formula	space group	case	method	remark	result	experimental value
B3N2P	#63	-	RPA@r²SCAN	-	ΔE_f -0.6 eV/atom	-
GeMnZr	-	thin film exposing the (001) face, roughly 14 angstroms thick, using the ordered phase's crystallographic axes, outermost zirconium atoms replaced by tantalum	HSE06 hybrid DFT	-	magnetic moment per atom 0.8 Bohr magnetons per atom	-
Ti4TaV3Si8	Pmm2	-	OFR2	-	D(E) averaged from about 0.4 eV below to about 0.4 eV above E_F 0.599 states/eV per atom	-
BiCu3S4	#31	point defect Sn_{Bi}, site fraction 1/4	r²SCAN+D3(BJ)-ATM	doubtful: it includes the strain energy of another functional's geometry	ΔE_sub -1.1 eV	-
Te4O9	R-3	Au substituting for Te (6-fold site), 1 in 8	SCAN+rVV10	-	net μ_spin per cell 1 μB; largest local spin magnetic moment μ_spin 0.086 μB	-
PtTa2Se6	C2/m	sheet, 1 layer	HISS	-	calculated band gap 0.0 eV	-
Al2AsSb	R-3m	(010) surface, 5.7 Å film	DFT (PBEsol)	-	E_vac − E_F 4.0 eV	-
CrFe4Ir	#216	-	DFT (PBEsol)	doubtful	a 6.498 angstrom	-
NO3Y3	#166	point defect C_{N}, site fraction 1/4	DFT-LDA	-	net μ_spin per cell 0.999 μB; largest local spin magnetic moment μ_spin 0.309 μB	-
MoNb7	#123	point defect V_{Nb}^{×} (site 1 of 4), 32-atom supercell	r2SCAN meta-GGA	-	mean outward displacement of first-shell atoms from the defect site -0.030 angstrom; largest atomic shift in the host crystal 0.046 angstrom	-
NiO3Si	#15	-	HSE06 hybrid DFT	-	calculated widest gap in the density of states around E_F 4.744 eV; calculated energy of the lowest unoccupied state relative to the highest occupied state 4.744 eV; largest local spin magnetic moment μ_spin 1.770 μB	-
Ni3Si4(001) slab	#12	17.9 Å thick film	HISS	-	E_vac − E_F 4.5 eV	-
C2CrMo2Nb	#156	point defect Ta_{Nb}, site fraction 1/4	r2SCAN meta-GGA	doubtful: the average over energy may be far from the value at the Fermi level itself, and can even change the other way	D(E) averaged from about 0.4 eV below to about 0.4 eV above E_F 0.551 states/eV per atom	-
ZnGa2Se4	Fd-3m	-	evGW0@PBEsol	-	calculated band gap 1.2 eV	ZnGa2Se4 (phase not stated): band gap 2.2 eV (298 K, approximate; structure uncertain)
As2BaGe(110) slab	#122	13.2 Å thick film	r2SCAN meta-GGA	-	E_vac − E_VBM 4.0 eV	-
RbClF	I4/mmm	-	vdW-DF-cx	-	frequency of the lowest Γ-point optical mode (negative values denote imaginary frequencies) 47.13 cm^-1	-